DFT results

[r²SCAN] LaNiSb [No. 194]: mass density = 7.413 g/cm3, mean distance to the closest neighbouring atom = 2.792 Å, a-axis length = 4.400 Å, lattice constant c = 17.07 Å, ⟨dNN⟩ (Ni site, 7-fold coordination) = 2.975 Å
[PBEsol] MgCdSe2 [R3m]: mass density = 4.498 g/cm3, mean distance to the closest neighbouring atom = 2.593 Å, a-axis length = 4.257 Å, lattice constant c = 41.58 Å, ⟨dNN⟩ (Mg site, 4-fold coordination) = 2.581 Å
[r²SCAN] Cr3S4 [No. 148]: mass density = 4.187 g/cm3, mean distance to the closest neighbouring atom = 2.271 Å, a-axis length = 8.764 Å, lattice constant c = 10.17 Å, average first-shell bond length around the S site = 2.282 Å; vs expt.: Cr3S4 (brezinaite, C2/m): density = 4.12 g/cm³
[r2SCAN+D3(BJ)] C16H11BrO [No. 1]: mass density = 1.677 g/cm3, mean distance to the closest neighbouring atom = 1.174 Å, a-axis length = 3.858 Å, lattice parameter b = 6.470 Å, lattice constant c = 12.29 Å, average first-shell bond length around the Br site = 1.896 Å
[HSE06] SrTaNO2 [No. 99]: mass density = 7.768 g/cm3, mean distance to the closest neighbouring atom = 2.078 Å, a-axis length = 3.965 Å, lattice constant c = 4.277 Å, ⟨dNN⟩ (Sr site, 8-fold coordination) = 2.753 Å
[rVV10] Sn2CdS3 [No. 139]: mass density = 5.063 g/cm3, mean distance to the closest neighbouring atom = 2.713 Å, a-axis length = 4.126 Å, lattice constant c = 17.18 Å, ⟨dNN⟩ (Cd site, 6-fold coordination) = 2.834 Å
[r²SCAN] VRhAu [No. 107] (remark: doubtful): mass density = 13.00 g/cm3, lattice constant c = 8.724 Å
[r²SCAN] AgInS2 (silver indium disulfide) [No. 38]: mass density = 4.802 g/cm3, mean distance to the closest neighbouring atom = 2.462 Å, a-axis length = 8.303 Å, lattice parameter b = 8.224 Å, lattice constant c = 11.62 Å; vs expt.: AgInS2 (chalcopyrite, I-42d): density = 5 g/cm³ (X-ray)
[r²SCAN] Hf3TiO2 [C2/m]: mass density = 11.76 g/cm3, mean distance to the closest neighbouring atom = 2.210 Å, a-axis length = 9.998 Å, lattice parameter b = 6.195 Å, lattice constant c = 7.497 Å, conventional unit cell angle β = 131.5 °
[r2SCAN+D3(BJ)] Sb3Se3O2 [No. 139]: mass density = 6.337 g/cm3, mean distance to the closest neighbouring atom = 2.420 Å, a-axis length = 3.906 Å, lattice constant c = 43.56 Å, average first-shell bond length around the Sb site = 2.465 Å
[r²SCAN] NbZr3SnO10 [No. 160]: mass density = 6.531 g/cm3, mean distance to the closest neighbouring atom = 2.166 Å, a-axis length = 3.575 Å, lattice constant c = 44.45 Å, ⟨dNN⟩ (Nb site, 8-fold coordination) = 2.149 Å
[r²SCAN] MgIrNiIn [No. 216]: mass density = 10.64 g/cm3, mean distance to the closest neighbouring atom = 2.704 Å, a-axis length = 6.245 Å, ⟨dNN⟩ (Ir site, 8-fold coordination) = 2.704 Å